Simulation summary

Formula, Space group, Method, Result
InGa7As8, F-43m, r2SCAN, largest longitudinal e 0.27 C/m²; largest longitudinal d 2.4 pC/N; largest shear d 4.1 pC/N; size of hydrostatic d 0.0 pC/N; largest longitudinal g 19.0 mV m/N; largest thickness coupling k2 0.4 %
GaAl3N4, P-43m, r2SCAN, largest longitudinal e 0.54 C/m²; largest longitudinal d 1.4 pC/N; largest shear d 2.5 pC/N; size of hydrostatic d 0.0 pC/N; largest longitudinal g 19.1 mV m/N; largest thickness coupling k2 0.8 %
IrNiSr2O6, P1, r2SCAN+U and PBEsol+U, largest longitudinal e 0.63 C/m²; size of hydrostatic d 0.4 pC/N; largest clamped film e31f 1.17 C/m²
NbZrO4, I41md, PBEsol+U, largest longitudinal e 0.22 C/m²; largest longitudinal d 1.1 pC/N; largest shear d 2.4 pC/N; size of hydrostatic d 0.6 pC/N; largest longitudinal g 2.9 mV m/N; largest thickness coupling k2 0.0 %
InNiLa3S7, P63, r2SCAN and HSE06, largest longitudinal e 1.00 C/m²; largest longitudinal d 20.5 pC/N; largest shear d 21.7 pC/N; size of hydrostatic d 5.9 pC/N; largest longitudinal g 118 mV m/N; largest thickness coupling k2 7.7 %
Cu2MoTe4, I-42m, r2SCAN+rVV10 and r2SCAN, largest longitudinal e 0.05 C/m²; largest longitudinal d 2.4 pC/N; largest shear d 7.0 pC/N; size of hydrostatic d 0.0 pC/N; largest longitudinal g 21.4 mV m/N; largest thickness coupling k2 0.0 %
MoTaO4, I41md, r2SCAN+U and HSE06, largest longitudinal e 2.25 C/m²; largest longitudinal d 14.8 pC/N; largest shear d 16.4 pC/N; size of hydrostatic d 5.8 pC/N; largest longitudinal g 54.6 mV m/N; largest thickness coupling k2 7.5 %
LiCs2PO4, Cmc21, r2SCAN, largest longitudinal e 0.04 C/m²; largest longitudinal d 2.5 pC/N; largest shear d 7.4 pC/N; size of hydrostatic d 1.5 pC/N; largest longitudinal g 35.9 mV m/N; largest thickness coupling k2 0.0 %
α-GaPO4, P3121, r2SCAN, largest longitudinal e 0.22 C/m²; largest longitudinal d 4.9 pC/N; largest shear d 9.9 pC/N; size of hydrostatic d 0.0 pC/N; largest longitudinal g 94.3 mV m/N; largest thickness coupling k2 1.5 %
lanthanum(III) phosphate, P6222, r2SCAN, largest longitudinal e 0.00 C/m²; largest longitudinal d 0.0 pC/N; largest shear d 0.3 pC/N; size of hydrostatic d 0.0 pC/N; largest longitudinal g 0.0 mV m/N; largest thickness coupling k2 0.0 %
Y4Ba3O9, R32, r2SCAN, largest longitudinal e 0.05 C/m²; largest longitudinal d 0.4 pC/N; largest shear d 4.8 pC/N; size of hydrostatic d 0.0 pC/N; largest longitudinal g 2.1 mV m/N; largest thickness coupling k2 0.0 %
beta-Hg3K2Ge2S8, -, r2SCAN+rVV10 and r2SCAN, largest longitudinal e 0.13 C/m²; largest longitudinal d 4.7 pC/N; largest shear d 9.0 pC/N; size of hydrostatic d 1.3 pC/N; largest longitudinal g 58.3 mV m/N; largest thickness coupling k2 0.5 %
PdAg3F7, Cm, r2SCAN, largest longitudinal e 0.48 C/m²; largest longitudinal d 25.2 pC/N; largest shear d 53.7 pC/N; size of hydrostatic d 5.2 pC/N; largest longitudinal g 200 mV m/N; largest thickness coupling k2 4.6 %
PdRuHf2Sb2, I-42d, r2SCAN, largest longitudinal e 0.31 C/m²; largest longitudinal d 2.2 pC/N; largest shear d 4.6 pC/N; size of hydrostatic d 0.0 pC/N; largest longitudinal g 10.9 mV m/N; largest thickness coupling k2 0.2 %
Ga3PSe3, Pmn21, r2SCAN, largest longitudinal e 0.24 C/m²; largest longitudinal d 2.8 pC/N; largest shear d 6.2 pC/N; size of hydrostatic d 1.6 pC/N; largest longitudinal g 27.5 mV m/N; largest thickness coupling k2 0.6 %
NbCsB2O6, Pmn21, r2SCAN, largest longitudinal e 0.50 C/m²; largest longitudinal d 6.0 pC/N; largest shear d 13.9 pC/N; largest longitudinal g 72.0 mV m/N; largest clamped film e31f 0.84 C/m²; largest harvesting figure 7.4 GPa
InGeSbO6, P42nm, r2SCAN, largest longitudinal e 0.11 C/m²; largest longitudinal d 0.6 pC/N; largest shear d 1.4 pC/N; size of hydrostatic d 0.1 pC/N; largest longitudinal g 5.0 mV m/N; largest thickness coupling k2 0.0 %
SnAl2Ga3La3O14, P321, r2SCAN, largest longitudinal e 0.33 C/m²; largest longitudinal d 3.7 pC/N; largest shear d 7.6 pC/N; size of hydrostatic d 0.0 pC/N; largest longitudinal g 20.6 mV m/N; largest thickness coupling k2 0.3 %
PKU-5 (Al4B6O15), -, r2SCAN, largest longitudinal e 0.15 C/m²; largest longitudinal d 1.4 pC/N; largest shear d 2.8 pC/N; size of hydrostatic d 0.3 pC/N; largest longitudinal g 29.4 mV m/N; largest thickness coupling k2 0.3 %
MgCu2SiS4, Pmn21, r2SCAN, largest longitudinal e 0.37 C/m²; largest longitudinal d 4.0 pC/N; largest shear d 5.7 pC/N; size of hydrostatic d 0.2 pC/N; largest longitudinal g 52.4 mV m/N; largest thickness coupling k2 1.2 %
RhTaGe, F-43m, r2SCAN, largest longitudinal e 0.04 C/m²; largest longitudinal d 0.2 pC/N; largest shear d 0.3 pC/N; size of hydrostatic d 0.0 pC/N; largest longitudinal g 0.8 mV m/N; largest thickness coupling k2 0.0 %
V2Ni2SrO8, I41cd, r2SCAN+U and HSE06, largest longitudinal e 0.76 C/m²; largest longitudinal d 5.4 pC/N; largest shear d 4.4 pC/N; size of hydrostatic d 4.6 pC/N; largest longitudinal g 43.3 mV m/N; largest thickness coupling k2 3.1 %
Ag2GeTe2S, Cmc21, r2SCAN+rVV10 and r2SCAN, largest longitudinal e 0.38 C/m²; largest longitudinal d 6.0 pC/N; largest shear d 10.4 pC/N; size of hydrostatic d 4.3 pC/N; largest longitudinal g 38.7 mV m/N; largest thickness coupling k2 1.2 %
MnCrV4O12, P1, PBEsol+U, largest longitudinal e 0.55 C/m²; largest longitudinal d 12.8 pC/N; largest shear d 19.2 pC/N; size of hydrostatic d 3.8 pC/N; largest longitudinal g 100 mV m/N; largest thickness coupling k2 2.9 %
InYS2, R3m, r2SCAN+rVV10 and r2SCAN, largest longitudinal e 1.49 C/m²; largest longitudinal d 23.2 pC/N; largest shear d 37.8 pC/N; size of hydrostatic d 28.8 pC/N; largest longitudinal g 65.7 mV m/N; largest thickness coupling k2 7.0 %
10H-zinc monosulfide, -, r2SCAN, largest longitudinal e 0.16 C/m²; largest longitudinal d 1.6 pC/N; largest shear d 2.6 pC/N; size of hydrostatic d 0.1 pC/N; largest longitudinal g 20.8 mV m/N; largest thickness coupling k2 0.2 %
LaP3O9·3H2O, P-6, r2SCAN, largest longitudinal e 0.18 C/m²; largest longitudinal d 3.3 pC/N; largest shear d 6.6 pC/N; size of hydrostatic d 0.0 pC/N; largest longitudinal g 55.1 mV m/N; largest thickness coupling k2 0.9 %
SnSrLi2S4, I-42m, r2SCAN, largest longitudinal e 0.39 C/m²; largest longitudinal d 8.5 pC/N; largest shear d 26.3 pC/N; size of hydrostatic d 0.0 pC/N; largest longitudinal g 90.7 mV m/N; largest thickness coupling k2 2.5 %
VAs2O7, P21, r2SCAN+U and HSE06, largest longitudinal e 0.38 C/m²; largest longitudinal d 5.5 pC/N; largest shear d 13.1 pC/N; size of hydrostatic d 3.7 pC/N; largest longitudinal g 59.5 mV m/N; largest thickness coupling k2 1.5 %
BaCu(PO4)F, P212121, r2SCAN and HSE06, largest longitudinal e 0.05 C/m²; largest longitudinal d 0.3 pC/N; largest shear d 3.4 pC/N; size of hydrostatic d 0.0 pC/N; largest longitudinal g 3.5 mV m/N; largest thickness coupling k2 0.0 %
ThNiSn, F-43m, r2SCAN, largest longitudinal e 0.76 C/m²; largest longitudinal d 10.5 pC/N; largest shear d 18.2 pC/N; size of hydrostatic d 0.0 pC/N; largest longitudinal g 37.2 mV m/N; largest thickness coupling k2 1.4 %
SrGe6N8, Imm2, r2SCAN, largest longitudinal e 1.89 C/m²; largest longitudinal d 10.1 pC/N; largest shear d 17.9 pC/N; size of hydrostatic d 7.5 pC/N; largest longitudinal g 55.3 mV m/N; largest thickness coupling k2 9.0 %